DFT results

1. TiNbNi2Zn2 (P-3m1, #164): HSE06 second-order elastic constant C33 314.5 GPa, second-order elastic constant C44 49.37 GPa, Voigt-Reuss-Hill Poisson ratio ν_VRH 0.309, aggregate compressional wave velocity VP 5.618 km/s, polycrystalline shear wave velocity 2.954 km/s, Debye temperature from elastic wave velocities 413.3 K
2. BaAuPb3 (I4mm, #107): GGA-PBEsol second-order elastic constant C33 64.83 GPa, second-order elastic constant C44 9.20 GPa, Voigt-Reuss-Hill Poisson ratio ν_VRH 0.404, aggregate compressional wave velocity VP 2.426 km/s, polycrystalline shear wave velocity 0.975 km/s, Debye temperature from elastic wave velocities 104.8 K
3. AlB4As5 (R3m, #160): GGA-PBEsol second-order elastic constant C33 281.6 GPa, second-order elastic constant C44 53.46 GPa, Voigt-Reuss-Hill Poisson ratio ν_VRH 0.235, calculated Vickers hardness (empirical relation) 11.10 GPa, aggregate compressional wave velocity VP 6.599 km/s, polycrystalline shear wave velocity 3.884 km/s
4. CaIrSn (P4/nmm): GGA-PBEsol second-order elastic constant C33 109.7 GPa, second-order elastic constant C44 20.63 GPa, Voigt-Reuss-Hill Poisson ratio ν_VRH 0.286, aggregate compressional wave velocity VP 3.744 km/s, polycrystalline shear wave velocity 2.050 km/s, Debye temperature from elastic wave velocities 241.0 K
5. Ba2In2O5 (I-42m, #121): GGA-PBEsol second-order elastic constant C33 116.6 GPa, second-order elastic constant C44 38.30 GPa, Voigt-Reuss-Hill Poisson ratio ν_VRH 0.353, aggregate compressional wave velocity VP 4.721 km/s, polycrystalline shear wave velocity 2.250 km/s, Debye temperature from elastic wave velocities 292.2 K
6. Mg3ZnGe8 (R-3m, #166): GGA-PBEsol second-order elastic constant C33 83.87 GPa, second-order elastic constant C44 18.84 GPa, Voigt-Reuss-Hill Poisson ratio ν_VRH 0.304, aggregate compressional wave velocity VP 4.293 km/s, polycrystalline shear wave velocity 2.277 km/s, Debye temperature from elastic wave velocities 277.5 K
7. ZnBi2TiO6 (R3): GGA-PBEsol second-order elastic constant C33 127.2 GPa, second-order elastic constant C44 28.84 GPa, Voigt-Reuss-Hill Poisson ratio ν_VRH 0.372, aggregate compressional wave velocity VP 4.122 km/s, polycrystalline shear wave velocity 1.862 km/s, Debye temperature from elastic wave velocities 268.9 K
8. PbGe9Si2 (P3m1, #156): GGA-PBEsol second-order elastic constant C33 134.9 GPa, second-order elastic constant C44 30.91 GPa, Voigt-Reuss-Hill Poisson ratio ν_VRH 0.265, aggregate compressional wave velocity VP 4.591 km/s, polycrystalline shear wave velocity 2.596 km/s, Debye temperature from elastic wave velocities 300.1 K
9. YScIn2N4 (P4mm, #99): GGA-PBEsol second-order elastic constant C33 297.5 GPa, second-order elastic constant C44 119.0 GPa, Voigt-Reuss-Hill Poisson ratio ν_VRH 0.247, aggregate compressional wave velocity VP 6.869 km/s, polycrystalline shear wave velocity 3.984 km/s, Debye temperature from elastic wave velocities 563.8 K
10. CaZnAl6 (P4/mmm, #123): GGA-PBEsol second-order elastic constant C33 94.98 GPa, second-order elastic constant C44 35.37 GPa, Voigt-Reuss-Hill Poisson ratio ν_VRH 0.335, aggregate compressional wave velocity VP 5.801 km/s, polycrystalline shear wave velocity 2.887 km/s, Debye temperature from elastic wave velocities 358.3 K
11. Ga7AsSb6 (R3m, #160): GGA-PBEsol second-order elastic constant C33 108.3 GPa, second-order elastic constant C44 28.64 GPa, Voigt-Reuss-Hill Poisson ratio ν_VRH 0.252, calculated Vickers hardness (empirical relation) 4.795 GPa, aggregate compressional wave velocity VP 4.160 km/s, polycrystalline shear wave velocity 2.394 km/s
12. Ba2NbSnO6 (P4/mmm, #123): r²SCAN second-order elastic constant C33 233.2 GPa, second-order elastic constant C44 82.46 GPa, Voigt-Reuss-Hill Poisson ratio ν_VRH 0.172, aggregate compressional wave velocity VP 5.643 km/s, polycrystalline shear wave velocity 3.553 km/s, Debye temperature from elastic wave velocities 480.5 K
13. ZrMoN2 (P312, #149): GGA-PBEsol second-order elastic constant C33 719.4 GPa, second-order elastic constant C44 230.3 GPa, Voigt-Reuss-Hill Poisson ratio ν_VRH 0.268, aggregate compressional wave velocity VP 8.022 km/s, polycrystalline shear wave velocity 4.517 km/s, Debye temperature from elastic wave velocities 675.8 K
14. La3NiAg2 (P4/mmm): r²SCAN second-order elastic constant C33 77.45 GPa, second-order elastic constant C44 3.01 GPa, Voigt-Reuss-Hill Poisson ratio ν_VRH 0.434, aggregate compressional wave velocity VP 3.021 km/s, polycrystalline shear wave velocity 1.030 km/s, Debye temperature from elastic wave velocities 118.2 K
15. LaScSi (I4/mmm, #139): GGA-PBEsol second-order elastic constant C33 129.0 GPa, second-order elastic constant C44 11.36 GPa, Voigt-Reuss-Hill Poisson ratio ν_VRH 0.329, aggregate compressional wave velocity VP 4.486 km/s, polycrystalline shear wave velocity 2.266 km/s, Debye temperature from elastic wave velocities 261.0 K
16. NaZnCl3 (R-3, #148): GGA-PBEsol second-order elastic constant C33 45.20 GPa, second-order elastic constant C44 11.38 GPa, Voigt-Reuss-Hill Poisson ratio ν_VRH 0.339, aggregate compressional wave velocity VP 4.053 km/s, polycrystalline shear wave velocity 1.999 km/s, Debye temperature from elastic wave velocities 239.1 K
17. BaPdPO6 (P312, #149): HSE06 second-order elastic constant C33 161.4 GPa, second-order elastic constant C44 34.37 GPa, Voigt-Reuss-Hill Poisson ratio ν_VRH 0.332, aggregate compressional wave velocity VP 5.941 km/s, polycrystalline shear wave velocity 2.981 km/s, Debye temperature from elastic wave velocities 419.6 K
18. Mg3Pd2Cu (P4/mmm, #123): GGA-PBEsol second-order elastic constant C33 106.4 GPa, second-order elastic constant C44 67.33 GPa, direction-averaged Drude plasma frequency 6.922 eV, ωp ∥ c 7.221 eV, orientation-averaged ρλ product 9.786 10⁻¹⁶ Ω m², ρ0λ within the basal plane 9.538 10⁻¹⁶ Ω m²
19. NbV2C2 (R-3m, #166): HSE06 second-order elastic constant C33 472.8 GPa, second-order elastic constant C44 110.1 GPa, Voigt-Reuss-Hill Poisson ratio ν_VRH 0.265, aggregate compressional wave velocity VP 8.311 km/s, polycrystalline shear wave velocity 4.700 km/s, Debye temperature from elastic wave velocities 702.5 K
20. CsZnBiBr6 (P312, #149): SOGGA second-order elastic constant C33 14.77 GPa, second-order elastic constant C44 5.02 GPa, Voigt-Reuss-Hill Poisson ratio ν_VRH 0.347, aggregate compressional wave velocity VP 2.152 km/s, polycrystalline shear wave velocity 1.041 km/s, Debye temperature from elastic wave velocities 103.2 K
21. CoAuSn4 (P4/mmm, #123): GGA-PBEsol second-order elastic constant C33 127.4 GPa, second-order elastic constant C44 18.84 GPa, direction-averaged Drude plasma frequency 5.013 eV, intraband plasma frequency ωp (E ∥ ab) 4.952 eV, ωp ∥ c 5.132 eV, orientation-averaged ρλ product 14.45 10⁻¹⁶ Ω m²
22. Hf3Ru2Pd (P4/mmm, #123): GGA-PBEsol second-order elastic constant C33 230.5 GPa, second-order elastic constant C44 73.95 GPa, direction-averaged Drude plasma frequency 4.771 eV, intraband plasma frequency ωp (E ∥ ab) 4.489 eV, ωp ∥ c 5.290 eV, orientation-averaged ρλ product 11.13 10⁻¹⁶ Ω m²
23. Al3BN2P2 (P-4m2): GGA-PBEsol second-order elastic constant C33 211.2 GPa, second-order elastic constant C44 121.6 GPa, Voigt-Reuss-Hill Poisson ratio ν_VRH 0.246, calculated Vickers hardness (empirical relation) 14.01 GPa, aggregate compressional wave velocity VP 9.689 km/s, polycrystalline shear wave velocity 5.621 km/s
24. Cu2SnSiAs4 (I-42m, #121): GGA-PBEsol second-order elastic constant C33 113.0 GPa, second-order elastic constant C44 35.41 GPa, frequency of the highest optical mode at Γ in the computed cell 397.3 cm-1, Voigt-Reuss-Hill Poisson ratio ν_VRH 0.350, aggregate compressional wave velocity VP 4.467 km/s, polycrystalline shear wave velocity 2.144 km/s
25. La3CoAl3Si2 (P-62m, #189): GGA-PBEsol second-order elastic constant C33 153.5 GPa, second-order elastic constant C44 80.25 GPa, Voigt-Reuss-Hill Poisson ratio ν_VRH 0.244, aggregate compressional wave velocity VP 5.259 km/s, polycrystalline shear wave velocity 3.060 km/s, Debye temperature from elastic wave velocities 367.3 K
26. FeRu2In (R-3m, #166): GGA-PBEsol second-order elastic constant C33 353.6 GPa, second-order elastic constant C44 70.38 GPa, frequency of the highest optical mode at Γ in the computed cell 243.6 cm-1, maximum atom-resolved spin moment 2.919 μB, Voigt-Reuss-Hill Poisson ratio ν_VRH 0.339, aggregate compressional wave velocity VP 5.457 km/s
27. Ba3InO5 (I4/mcm): GGA-PBEsol second-order elastic constant C33 129.3 GPa, second-order elastic constant C44 29.89 GPa, frequency of the highest optical mode at Γ in the computed cell 591.1 cm-1, Voigt-Reuss-Hill Poisson ratio ν_VRH 0.322, aggregate compressional wave velocity VP 4.135 km/s, polycrystalline shear wave velocity 2.118 km/s
28. SrAg2Al3 (P6/mmm, #191): SG4 second-order elastic constant C33 163.0 GPa, second-order elastic constant C44 52.62 GPa, Voigt-Reuss-Hill Poisson ratio ν_VRH 0.234, aggregate compressional wave velocity VP 5.149 km/s, polycrystalline shear wave velocity 3.033 km/s, Debye temperature from elastic wave velocities 370.0 K
29. SrIr5 (P6/mmm, #191): GGA-PBEsol second-order elastic constant C33 477.1 GPa, second-order elastic constant C44 83.93 GPa, direction-averaged Drude plasma frequency 5.286 eV, intraband plasma frequency ωp (E ∥ ab) 4.595 eV, ωp ∥ c 6.450 eV, orientation-averaged ρλ product 7.003 10⁻¹⁶ Ω m²
30. Ti3Ta2NbC6 (P-3m1, #164): GGA-PBEsol second-order elastic constant C33 544.3 GPa, second-order elastic constant C44 234.4 GPa, Voigt-Reuss-Hill Poisson ratio ν_VRH 0.210, aggregate compressional wave velocity VP 8.123 km/s, polycrystalline shear wave velocity 4.919 km/s, Debye temperature from elastic wave velocities 740.3 K
31. NbMoVCrC2 (P4mm, #99): GGA-PBEsol second-order elastic constant C33 496.7 GPa, second-order elastic constant C44 138.7 GPa, Voigt-Reuss-Hill Poisson ratio ν_VRH 0.257, aggregate compressional wave velocity VP 7.977 km/s, polycrystalline shear wave velocity 4.562 km/s, Debye temperature from elastic wave velocities 673.0 K
32. CaMg4Ge3 (P4/mmm, #123): GGA-PBEsol second-order elastic constant C33 109.6 GPa, second-order elastic constant C44 26.37 GPa, Voigt-Reuss-Hill Poisson ratio ν_VRH 0.251, aggregate compressional wave velocity VP 5.274 km/s, polycrystalline shear wave velocity 3.042 km/s, Debye temperature from elastic wave velocities 360.4 K